DFT results

Within SCAN, trigonal PdSeTe in P3m1, #156 (remark: doubtful: it includes the strain energy of another functional's geometry) is found to have an energy of mixing from PdTe2 and PdSe2 in the P-3m1 structure of -7.974 meV/atom.